Relaxed structures from a DFT study of these cases:
- N on O's site with added H near the interface of amorphous Al2O3 on amorphous In3GaZn2O8
- N on O's site near the interface of amorphous Al2O3 on amorphous In3GaZn2O8

They can include metastable forms and reference structures, such as a clean host or a free molecule. Learned potentials proposed many of the starting structures, and made any amorphous part.

A periodic cell (Al52Ga10HIn30NO157Zn20, charge +3, net moment 1 μB), relaxed in r2SCAN:
271
Lattice="11 0 0 0 11 0 0 0 26.1985" pbc="T T T"
O 7.555 9.451 0.315
O 0.327 10.057 0.254
In 8.256 3.436 0.497
In 2.578 3.753 0.678
O 5.578 7.152 0.688
Zn 6.889 0.194 0.844
Zn 3.583 0.346 0.797
O 9.268 5.093 1.089
Ga 5.77 5.26 1.077
In 3.501 7.454 1.121
In 9.417 9.117 1.148
O 6.013 3.162 1.218
O 1.354 7.718 1.195
O 3.89 5.216 1.446
In 0.113 6.02 1.425
Zn 0.089 2.415 1.658
O 9.232 2.2 1.841
O 3.302 9.676 1.766
O 3.339 2.034 1.942
Zn 1.367 9.712 1.965
O 1.095 3.956 2.311
O 9.49 7.444 2.417
O 5.886 0.087 2.514
O 0.896 0.78 2.635
O 8.915 10.491 2.711
O 6.577 5.607 2.803
Zn 8.511 5.683 2.768
In 5.366 2.103 2.862
O 4.034 7.274 3.192
Zn 4.183 5.203 3.417
Ga 2.387 1.534 3.479
In 4.397 9.511 3.541
Ga 10.395 0.09 3.621
O 0.269 9.401 3.615
Zn 9.008 2.661 3.677
O 0.629 6.48 3.657
O 7.241 1.95 3.964
O 9.577 4.467 4.133
Ga 10.241 7.705 4.111
In 7.364 10.714 4.245
O 3.648 0.427 4.308
O 4.76 3.55 4.261
Zn 2.395 7.142 4.28
O 6.213 8.969 4.324
In 0.742 4.433 4.362
In 6.446 6.911 4.545
O 10.178 1.456 4.825
O 1.839 2.591 4.896
O 2.68 5.315 4.857
O 8.568 7.101 4.997
O 3.059 8.754 5.217
Zn 1.27 9.429 5.28
In 6.511 2.795 5.696
O 6.912 4.9 5.722
O 8.924 10.191 5.717
O 10.919 8.046 5.869
In 3.368 3.836 6.034
Zn 4.437 0.501 6.058
O 6.464 0.519 6.09
In 8.986 5 6.087
O 5.237 6.941 6.268
Zn 1.316 1.546 6.495
O 0.192 4.708 6.622
O 4.691 2.369 6.657
O 1.07 10.644 6.704
In 9.453 0.916 6.777
O 8.402 2.872 6.814
In 8.902 8.408 6.844
Zn 0.418 6.59 7.066
In 3.995 8.326 7.1
Zn 5.881 5.46 7.274
O 2.258 2.888 7.614
O 9.354 6.439 7.588
O 4.338 10.402 7.681
O 1.874 7.731 7.812
O 7.133 8.811 7.938
O 10.99 1.69 8.029
O 4.189 4.751 8.039
Ga 0.937 9.385 8.045
In 6.526 10.848 8.119
In 0.471 3.681 8.566
O 10.232 8.97 8.576
O 8.474 0.628 8.702
In 4.08 2.613 8.669
In 7.821 2.818 8.842
O 6.84 4.801 8.894
O 5.971 1.754 9.032
Zn 8.492 5.81 9.171
O 4.28 8.092 9.222
Zn 1.127 0.886 9.521
O 9.536 4.119 9.5
O 1.746 10.01 9.572
Zn 2.337 7.405 9.715
In 6.518 8.251 9.822
In 3.842 10.224 9.859
In 4.828 5.308 9.957
O 3.021 1.356 10.102
O 1.658 3.944 10.295
Ga 10.169 8.161 10.263
O 5.992 10.243 10.264
O 8.496 7.324 10.376
O 0.56 6.991 10.56
In 9.189 0.428 10.746
O 4.591 3.395 10.707
O 10.921 1.553 10.858
Zn 5.957 1.922 11.027
O 7.939 2.167 10.971
O 6.002 6.604 10.998
O 3.198 6.272 11.071
Ga 2.885 2.893 11.339
O 9.875 9.58 11.414
In 9.07 3.81 11.532
H 2.153 0.323 11.825
In 1.364 5.398 11.848
O 3.749 9.524 11.912
Zn 7.815 6.912 12.23
In 4.51 7.47 12.23
N 2.005 1.005 12.577
O 10.788 3.707 12.57
O 7.816 4.989 12.594
O 5.395 1.189 12.669
Ga 0.179 1.813 12.742
O 6.286 8.46 12.739
Zn 5.638 10.3 12.651
O 2.667 3.918 12.854
O 9.801 0.567 13.12
Ga 9.944 9.504 13.339
O 8.811 7.982 13.517
In 2.562 9.385 13.623
O 2.463 0.553 13.719
O 0.634 5.787 13.777
O 0.618 8.687 13.857
O 3.459 7.517 13.956
O 5.707 3.838 14.14
Ga 5.991 1.989 14.201
Al 7.531 4.301 14.229
Zn 3.848 4.248 14.294
O 7.797 2.459 14.377
Al 10.985 4.202 14.392
O 0.462 2.406 14.524
O 6.363 10.457 14.644
In 7.155 8.523 14.68
Al 0.621 7.165 14.85
O 9.319 4.567 14.874
O 9.521 10.018 15.123
In 9.153 1.08 15.223
O 7.22 5.746 15.353
O 3.009 9.405 15.674
O 4.003 5.708 15.813
Al 3.603 7.585 15.813
O 5.265 1.545 15.903
O 10.156 7.209 15.898
Al 8.928 5.908 15.971
O 1.884 6.881 16.033
O 5.563 7.663 15.973
O 3.01 3.393 16.111
O 0.725 4.335 16.134
Al 1.117 2.522 16.212
Al 6.116 0.02 16.285
Al 5.705 5.83 16.366
Al 9.764 8.897 16.45
Al 2.324 5.141 16.486
Al 1.908 10.349 16.603
O 8.052 8.433 16.714
O 7.761 0.408 16.818
O 1.9 1.058 16.82
O 10.292 2.106 16.763
Al 4.5 2.805 16.92
O 0.34 9.607 17.063
O 5.645 4.163 17.193
O 5.449 9.804 17.392
O 8.784 5.02 17.501
Al 6.493 8.23 17.528
Al 9.438 3.372 17.578
O 3.75 7.727 17.837
O 7.795 2.802 18
O 6.55 6.356 17.997
Al 7.106 4.458 18.174
O 2.351 5.252 18.284
O 2.609 10.239 18.282
Al 7.79 1.114 18.422
O 4.131 2.001 18.441
Al 4.098 9.342 18.415
Al 2.465 1.167 18.75
O 1.338 2.622 18.774
Al 0.784 9.572 18.828
Al 2.638 6.88 18.915
O 6.354 0.512 19.227
O 10.07 3.44 19.239
O 1.28 7.935 19.218
Al 1.167 4.342 19.296
O 6.732 8.508 19.291
O 9.266 0.83 19.387
O 10.112 9.065 19.365
O 0.01 5.667 19.516
O 0.779 0.225 19.57
Al 10.822 1.826 19.564
Al 7.154 6.782 19.738
O 7.432 4.747 19.918
Al 5.002 1.536 20.002
Al 9.368 4.997 20.03
O 8.885 6.772 20.015
Al 10.618 7.382 19.967
O 4.458 9.337 20.192
Al 9.402 10.327 20.335
O 3.28 0.902 20.433
Al 6.302 9.96 20.375
O 3.393 6.696 20.506
O 5.881 6.384 20.928
O 5.855 2.822 20.994
O 1.889 4.259 20.964
O 7.9 10.191 21.133
O 0.413 1.917 21.287
Al 4.761 7.747 21.311
O 5.481 0.36 21.445
Al 6.08 4.627 21.383
Al 0.91 0.202 21.534
Al 3.731 10.494 21.525
O 2.017 9.809 21.563
O 9.777 4.628 21.705
Al 2.935 5.502 21.717
O 0.077 7.406 21.68
O 10.363 10.417 21.784
O 6.094 8.78 22.005
Al 1.356 3.061 22.168
Al 6.45 1.661 22.339
O 4.342 4.575 22.278
Al 1.636 8.139 22.435
Al 0.054 5.737 22.608
O 3.558 8.199 22.598
O 8.121 2.248 22.719
Al 7.487 9.538 22.725
O 1.83 6.284 22.834
O 7.138 4.826 22.878
Al 8.749 4.021 23.021
O 2.755 2.398 23.062
O 0.603 4.026 23.376
O 3.918 10.861 23.351
O 0.987 0.439 23.453
O 8.923 8.862 23.52
Al 10.38 9.967 23.476
O 6.983 0.06 23.615
Al 4.125 3.39 23.58
O 5.559 2.362 23.739
Al 2.618 0.847 23.936
O 9.814 5.857 23.882
O 0.698 8.804 23.9
O 4.961 6.403 24.163
Al 4.108 7.882 24.237
Al 8.492 1.46 24.302
Al 6.514 5.73 24.294
Al 5.364 10.774 24.392
Al 9.213 7.353 24.496
O 9.794 0.288 24.606
O 9.287 3.315 24.641
O 5.364 9.065 24.848
O 7.518 7.081 24.901
Al 0.009 3.848 25.009
Al 0.479 0.599 25.4
O 3.999 3.369 25.359
O 2.786 8.049 25.373
O 2.296 0.613 25.607
Al 5.676 2.568 25.649
O 6.579 4.562 25.628
O 7.44 1.737 25.722
Al 0.993 8.398 25.664
O 5.159 0.737 25.877
O 0.393 2.318 25.899
O 10.241 7.755 25.866
Al 6.529 8.194 25.875
O 1.004 4.934 25.997

A periodic cell (Al52Ga10HIn30NO157Zn20, charge +4), relaxed in r2SCAN:
271
Lattice="11 0 0 0 11 0 0 0 26.1985" pbc="T T T"
O 7.557 9.439 0.325
O 0.327 10.049 0.256
In 8.264 3.419 0.499
In 2.583 3.722 0.695
O 5.58 7.141 0.703
Zn 6.892 0.185 0.836
Zn 3.591 0.323 0.796
O 9.284 5.064 1.101
Ga 5.772 5.245 1.078
In 3.5 7.427 1.122
O 6.02 3.146 1.223
O 1.357 7.71 1.201
In 9.419 9.104 1.152
In 0.11 6.021 1.411
O 3.896 5.187 1.463
Zn 0.09 2.37 1.664
O 9.231 2.173 1.846
O 3.305 9.653 1.77
O 3.349 1.995 1.969
Zn 1.369 9.709 1.96
O 1.119 3.885 2.333
O 9.499 7.42 2.414
O 5.891 0.059 2.517
O 0.902 0.749 2.674
O 8.919 10.468 2.728
O 6.592 5.573 2.802
Zn 8.527 5.652 2.772
In 5.374 2.078 2.857
O 4.054 7.232 3.196
Zn 4.185 5.155 3.432
Ga 2.398 1.502 3.51
In 4.412 9.489 3.53
O 0.26 9.366 3.609
Ga 10.391 0.063 3.651
Zn 9.008 2.627 3.679
O 0.634 6.439 3.661
O 7.241 1.911 3.981
O 9.588 4.43 4.145
Ga 10.255 7.676 4.108
In 7.365 10.691 4.249
O 3.65 0.384 4.343
O 4.754 3.5 4.288
Zn 2.407 7.088 4.26
In 0.744 4.383 4.358
O 6.213 8.954 4.353
In 6.455 6.891 4.505
O 10.175 1.436 4.855
O 2.67 5.265 4.883
O 1.844 2.541 4.958
O 8.58 7.077 4.988
O 3.078 8.701 5.197
Zn 1.307 9.403 5.222
In 6.494 2.763 5.696
O 6.932 4.853 5.701
O 8.931 10.172 5.719
O 10.944 8.017 5.883
Zn 4.444 0.457 6.089
O 6.474 0.498 6.139
In 3.344 3.773 6.058
In 8.994 4.944 6.095
O 5.262 6.889 6.229
Zn 1.306 1.483 6.534
O 4.686 2.329 6.702
O 0.203 4.604 6.666
O 1.164 10.582 6.678
In 9.408 0.899 6.794
O 8.381 2.847 6.847
In 8.892 8.367 6.811
Zn 0.428 6.498 7.02
In 4.008 8.256 7.05
Zn 5.904 5.422 7.239
O 9.364 6.402 7.577
O 4.353 10.329 7.717
O 2.268 2.767 7.752
O 1.88 7.638 7.773
O 7.151 8.787 7.934
Ga 0.911 9.278 7.935
O 4.169 4.729 7.989
O 10.988 1.565 8.07
In 6.52 10.813 8.162
O 10.199 8.997 8.534
In 0.446 3.57 8.629
O 8.425 0.66 8.746
In 4.096 2.636 8.71
In 7.769 2.823 8.862
O 6.811 4.806 8.89
O 5.91 1.728 9.144
O 4.354 7.911 9.145
Zn 8.502 5.777 9.157
O 9.521 4.081 9.509
O 1.757 9.819 9.507
Zn 1.016 0.632 9.609
Zn 2.224 7.446 9.69
In 6.553 8.162 9.801
In 3.87 10.01 9.84
In 4.709 5.476 9.85
Ga 10.085 8.226 10.226
O 1.598 4.103 10.342
O 6.014 10.135 10.288
O 2.97 1.011 10.376
O 8.476 7.286 10.381
O 0.467 7.073 10.555
O 4.488 3.487 10.681
In 9.143 0.488 10.782
O 10.928 1.578 10.863
O 7.913 2.22 11.019
O 5.959 6.562 11.039
Zn 5.951 2.091 11.102
O 3.12 6.386 11.065
O 9.793 9.624 11.394
Ga 2.832 3.348 11.498
In 9.127 3.819 11.559
N 2.882 1.374 11.785
In 1.249 5.633 11.894
O 3.846 9.516 11.924
H 3.829 1.151 12.195
Zn 7.814 6.909 12.269
In 4.521 7.435 12.311
O 1.938 0.653 12.518
O 10.848 3.676 12.581
O 7.849 4.988 12.599
Zn 5.741 10.254 12.568
O 5.387 1.166 12.662
Ga 0.253 1.736 12.76
O 6.317 8.407 12.796
O 2.633 4.293 13.007
O 9.826 0.57 13.142
Ga 9.927 9.532 13.334
O 8.836 7.997 13.517
In 2.495 9.532 13.485
O 0.466 5.882 13.779
O 0.606 8.757 13.829
O 3.359 7.609 13.933
O 5.718 3.807 14.08
Ga 6.008 1.955 14.226
Al 7.542 4.292 14.226
O 7.8 2.444 14.36
Al 0.016 4.211 14.372
Zn 3.922 4.353 14.381
O 0.633 2.408 14.48
O 6.401 10.536 14.621
In 7.206 8.584 14.708
O 9.33 4.529 14.88
Al 0.592 7.244 14.858
O 9.486 10.019 15.131
In 9.13 1.075 15.247
O 7.227 5.752 15.338
O 2.971 9.551 15.538
O 4.013 5.79 15.812
Al 3.586 7.667 15.766
O 5.25 1.564 15.912
O 10.136 7.246 15.921
O 5.569 7.72 15.948
Al 8.947 5.899 15.951
O 1.876 6.942 16.013
O 3.038 3.451 16.125
O 0.753 4.376 16.088
Al 1.154 2.571 16.205
Al 6.115 0.045 16.288
Al 5.72 5.892 16.368
Al 2.328 5.202 16.477
Al 9.751 8.929 16.491
Al 1.9 10.402 16.589
O 10.304 2.159 16.694
O 8.036 8.494 16.74
O 7.756 0.428 16.834
O 1.921 1.107 16.808
Al 4.509 2.841 16.939
O 0.34 9.649 17.052
O 5.652 4.203 17.167
O 5.434 9.837 17.382
O 8.784 5.035 17.489
Al 6.478 8.269 17.535
Al 9.431 3.383 17.563
O 3.726 7.793 17.798
O 7.786 2.818 17.98
O 6.546 6.395 17.985
Al 7.109 4.481 18.162
O 2.353 5.296 18.269
O 2.609 10.274 18.257
Al 7.782 1.137 18.439
Al 4.097 9.386 18.426
O 4.135 2.041 18.455
Al 2.467 1.202 18.756
O 1.334 2.656 18.763
Al 0.785 9.604 18.821
Al 2.643 6.924 18.902
O 6.345 0.53 19.23
O 10.052 3.449 19.226
O 1.278 7.966 19.208
Al 1.187 4.375 19.295
O 6.714 8.533 19.296
O 10.108 9.089 19.34
O 9.27 0.85 19.383
O 0.011 5.683 19.503
O 0.787 0.255 19.564
Al 10.823 1.854 19.577
Al 7.154 6.805 19.736
O 7.429 4.773 19.902
Al 5.003 1.562 20.014
Al 9.369 5.012 20.02
O 8.887 6.792 20.001
Al 10.619 7.401 19.957
O 4.451 9.363 20.195
Al 9.404 10.344 20.331
O 3.281 0.925 20.432
Al 6.299 9.983 20.386
O 3.398 6.719 20.489
O 5.886 6.404 20.93
O 5.866 2.843 20.998
O 1.9 4.277 20.96
O 7.904 10.206 21.132
O 0.422 1.936 21.29
Al 4.763 7.766 21.309
O 5.482 0.385 21.45
Al 6.085 4.647 21.387
Al 0.915 0.22 21.546
Al 3.732 10.52 21.529
O 2.023 9.825 21.563
O 9.785 4.637 21.691
Al 2.943 5.526 21.71
O 0.077 7.424 21.67
O 10.369 10.425 21.778
O 6.089 8.804 22.003
Al 1.366 3.08 22.17
Al 6.458 1.683 22.348
O 4.346 4.595 22.279
Al 1.637 8.152 22.432
Al 0.052 5.749 22.599
O 3.559 8.194 22.601
O 8.13 2.263 22.724
Al 7.488 9.55 22.724
O 1.825 6.295 22.824
O 7.145 4.839 22.88
Al 8.767 4.05 23.031
O 2.764 2.417 23.066
O 0.604 4.038 23.38
O 3.922 10.871 23.353
O 1 0.458 23.453
O 8.919 8.859 23.515
Al 10.372 9.96 23.468
O 6.984 0.065 23.616
Al 4.131 3.413 23.588
O 5.565 2.382 23.744
Al 2.63 0.866 23.943
O 9.791 5.857 23.859
O 0.699 8.813 23.899
O 4.958 6.393 24.185
Al 4.106 7.874 24.241
Al 8.505 1.469 24.299
Al 6.516 5.726 24.302
Al 5.368 10.767 24.392
Al 9.206 7.35 24.493
O 9.8 0.283 24.597
O 9.299 3.316 24.648
O 7.516 7.076 24.913
O 5.362 9.059 24.854
Al 0.025 3.828 25.016
Al 0.486 0.585 25.39
O 3.999 3.36 25.369
O 2.784 8.037 25.377
O 2.303 0.602 25.611
Al 5.682 2.564 25.649
O 6.583 4.552 25.634
O 7.447 1.73 25.72
Al 0.995 8.394 25.662
O 5.166 0.73 25.878
O 0.401 2.299 25.906
O 10.246 7.74 25.862
Al 6.525 8.186 25.884
O 1.012 4.912 26.016

A periodic cell (Al52Ga10HIn30NO157Zn20, charge +4), relaxed in r2SCAN:
271
Lattice="11 0 0 0 11 0 0 0 26.1985" pbc="T T T"
O 7.553 9.451 0.316
O 0.32 10.054 0.254
In 8.256 3.433 0.499
In 2.58 3.756 0.678
O 5.576 7.152 0.686
Zn 6.884 0.194 0.831
Zn 3.579 0.343 0.792
O 9.269 5.089 1.09
Ga 5.773 5.263 1.075
In 3.499 7.448 1.116
In 9.414 9.109 1.145
O 6.019 3.167 1.216
O 1.352 7.716 1.197
O 3.894 5.215 1.448
In 0.112 6.02 1.422
Zn 0.094 2.418 1.646
O 9.24 2.19 1.833
O 3.306 9.67 1.76
O 3.347 2.031 1.942
Zn 1.371 9.704 1.958
O 1.1 3.953 2.309
O 9.496 7.441 2.426
O 5.892 0.078 2.513
O 0.904 0.778 2.617
O 8.924 10.48 2.714
In 5.374 2.096 2.849
O 6.579 5.608 2.807
Zn 8.514 5.682 2.764
O 4.043 7.27 3.19
Zn 4.2 5.2 3.414
Ga 2.39 1.525 3.472
In 4.41 9.5 3.529
Ga 10.41 0.093 3.597
O 0.28 9.4 3.62
Zn 9.019 2.659 3.666
O 0.634 6.476 3.668
O 7.254 1.945 3.948
O 9.587 4.462 4.13
Ga 10.254 7.707 4.117
In 7.378 10.707 4.232
O 3.634 0.403 4.304
O 4.774 3.54 4.259
Zn 2.401 7.133 4.266
O 6.221 8.966 4.334
In 0.751 4.424 4.356
In 6.461 6.912 4.544
O 10.191 1.446 4.816
O 1.844 2.574 4.898
O 2.691 5.307 4.856
O 8.585 7.101 5.011
O 3.074 8.733 5.219
Zn 1.295 9.432 5.268
In 6.524 2.792 5.674
O 6.93 4.892 5.717
O 8.915 10.185 5.746
O 10.94 8.049 5.887
Zn 4.455 0.494 6.028
In 3.376 3.812 6.011
O 6.472 0.519 6.066
In 9.003 4.997 6.082
O 5.281 6.942 6.294
Zn 1.344 1.527 6.508
O 0.198 4.684 6.627
O 4.706 2.357 6.652
O 1.136 10.624 6.72
In 9.486 0.918 6.762
O 8.418 2.862 6.807
In 8.916 8.395 6.851
Zn 0.446 6.564 7.046
In 3.992 8.291 7.094
Zn 5.901 5.435 7.267
O 2.269 2.889 7.61
O 9.372 6.431 7.596
O 4.39 10.372 7.648
O 1.897 7.696 7.82
O 4.198 4.736 8.026
O 7.159 8.8 7.987
Ga 0.947 9.349 8.03
O 0.021 1.639 8.063
In 6.562 10.824 8.069
In 0.487 3.645 8.57
O 10.241 8.98 8.591
O 8.478 0.619 8.671
In 4.089 2.59 8.654
In 7.818 2.803 8.822
O 6.844 4.773 8.896
O 5.976 1.705 9.027
Zn 8.499 5.784 9.157
O 4.295 8.119 9.257
O 9.55 4.093 9.5
Zn 1.173 0.813 9.572
O 1.785 9.9 9.588
Zn 2.328 7.485 9.754
In 6.507 8.221 9.849
In 3.878 10.254 9.762
In 4.797 5.299 9.925
O 3.065 1.293 10.049
O 1.665 3.929 10.322
Ga 10.16 8.155 10.264
O 8.498 7.292 10.381
O 6.006 10.205 10.369
O 0.564 7.009 10.592
In 9.2 0.398 10.668
O 4.594 3.381 10.706
O 10.946 1.47 10.888
Zn 5.971 1.921 11.007
O 7.955 2.138 10.955
O 6.022 6.524 11.002
O 3.206 6.317 11.096
Ga 2.903 2.9 11.359
O 9.813 9.563 11.419
In 9.067 3.79 11.521
In 1.347 5.412 11.849
O 3.691 9.927 12.014
Zn 7.896 6.874 12.235
H 3.873 10.866 12.241
In 4.617 7.217 12.371
O 5.457 1.129 12.649
O 10.765 3.667 12.596
O 7.834 4.971 12.605
Zn 5.988 10.284 12.599
N 2.084 1.558 12.659
Ga 0.11 1.78 12.772
O 6.272 8.391 12.76
O 2.699 4.032 12.87
O 9.772 0.53 13.155
O 2.662 0.782 13.409
Ga 9.898 9.524 13.351
O 8.805 7.981 13.53
In 2.465 9.389 13.62
O 0.567 5.785 13.766
O 0.571 8.673 13.837
O 3.441 7.583 13.932
O 5.708 3.833 14.111
Ga 5.998 1.987 14.186
Al 7.537 4.293 14.241
Zn 3.85 4.24 14.346
O 7.797 2.45 14.386
Al 10.958 4.188 14.406
O 0.389 2.373 14.591
O 6.45 10.437 14.63
In 7.166 8.468 14.723
O 9.299 4.56 14.905
Al 0.571 7.15 14.85
O 9.521 10.004 15.158
In 9.15 1.071 15.26
O 7.204 5.767 15.343
O 2.978 9.459 15.621
O 3.997 5.744 15.796
Al 3.589 7.613 15.822
O 5.256 1.526 15.874
O 10.135 7.203 15.923
Al 8.908 5.901 15.999
O 1.875 6.898 15.994
O 5.547 7.675 15.971
O 3.027 3.414 16.105
O 0.725 4.347 16.128
Al 6.129 0.012 16.265
Al 1.043 2.533 16.292
Al 5.693 5.84 16.375
Al 2.32 5.154 16.477
Al 9.756 8.893 16.494
Al 1.89 10.364 16.616
O 8.041 8.418 16.744
O 7.755 0.411 16.835
O 1.889 1.071 16.794
O 10.252 2.109 16.824
Al 4.498 2.792 16.915
O 0.341 9.603 17.074
O 5.631 4.164 17.172
O 5.44 9.807 17.37
O 8.737 5.012 17.517
Al 6.475 8.235 17.547
Al 9.374 3.364 17.624
O 3.719 7.764 17.813
O 7.737 2.795 18.034
O 6.511 6.361 18.004
Al 7.063 4.458 18.198
O 2.345 5.277 18.27
O 2.611 10.257 18.273
Al 7.762 1.104 18.447
O 4.12 2.001 18.437
Al 4.101 9.367 18.424
O 1.31 2.645 18.72
Al 2.451 1.178 18.759
Al 0.779 9.582 18.844
Al 2.633 6.9 18.916
O 6.324 0.496 19.232
O 1.27 7.944 19.22
O 10.03 3.439 19.265
Al 1.167 4.362 19.289
O 6.707 8.511 19.302
O 9.249 0.827 19.395
O 10.101 9.073 19.358
O 0.778 0.248 19.549
O 10.993 5.67 19.5
Al 10.799 1.833 19.561
Al 7.138 6.786 19.754
O 7.41 4.763 19.928
Al 4.988 1.539 20.012
Al 9.352 5.005 20.039
O 8.872 6.78 20.008
Al 10.606 7.385 19.966
O 4.442 9.345 20.196
Al 9.386 10.325 20.342
O 3.265 0.916 20.436
Al 6.284 9.962 20.396
O 3.39 6.704 20.498
O 1.89 4.261 20.948
O 5.869 6.391 20.943
O 5.849 2.825 20.993
O 7.887 10.191 21.14
O 0.416 1.929 21.27
Al 4.75 7.753 21.322
Al 6.066 4.631 21.396
Al 0.903 0.216 21.543
O 5.465 0.368 21.452
O 2.002 9.816 21.547
Al 3.715 10.502 21.532
O 9.768 4.642 21.708
Al 2.929 5.508 21.711
O 0.063 7.412 21.677
O 10.357 10.425 21.78
O 6.079 8.79 22.009
Al 1.354 3.07 22.163
Al 6.446 1.665 22.346
O 4.332 4.579 22.276
Al 1.624 8.146 22.433
Al 0.045 5.745 22.611
O 3.543 8.21 22.598
O 8.117 2.255 22.719
Al 7.475 9.541 22.736
O 1.821 6.29 22.822
O 7.131 4.831 22.882
Al 8.744 4.032 23.027
O 2.75 2.408 23.061
O 0.984 0.452 23.444
O 0.599 4.034 23.369
O 3.905 10.867 23.354
O 8.916 8.864 23.52
Al 10.369 9.968 23.473
O 6.971 0.065 23.613
Al 4.119 3.398 23.583
O 5.554 2.371 23.739
Al 2.611 0.86 23.94
O 9.804 5.857 23.885
O 0.691 8.812 23.897
O 4.953 6.41 24.153
Al 4.099 7.888 24.237
Al 8.498 1.474 24.302
Al 6.506 5.737 24.295
Al 5.354 10.779 24.393
Al 9.204 7.353 24.498
O 9.791 0.291 24.603
O 9.287 3.316 24.641
O 5.356 9.07 24.849
O 7.509 7.087 24.9
Al 0.01 3.851 25.005
Al 0.473 0.597 25.402
O 3.996 3.372 25.36
O 2.777 8.047 25.372
O 2.288 0.609 25.607
Al 5.676 2.575 25.646
O 6.575 4.566 25.626
O 7.438 1.74 25.719
Al 0.987 8.398 25.662
O 5.156 0.743 25.877
O 0.394 2.32 25.89
O 10.239 7.75 25.866
Al 6.522 8.199 25.875
O 1.005 4.935 25.996
